First-principles data

Task: estimate the r2SCAN meta-GGA result for Zr2Pt2SiGe in Pmn21, orthorhombic.
Answer: average bond length from Ge to its 9 closest atoms 2.713 Å

Task: estimate the r2SCAN meta-GGA result for Y4Ga2SnGe3 in Cm, monoclinic.
Answer: average bond length from Ge to its 9 closest atoms 2.948 Å and average bond length from Sn to its 9 closest atoms 3.010 Å

Task: estimate the r2SCAN meta-GGA result for Ti4Pd2Si3Ge in Amm2.
Answer: average bond length from Ge to its 9 closest atoms 2.605 Å

Q: What does r2SCAN meta-GGA give for La4Y4Sn3GeO2 in Amm2?
A: The average bond length from Ge to its 9 closest atoms is 3.259 Å.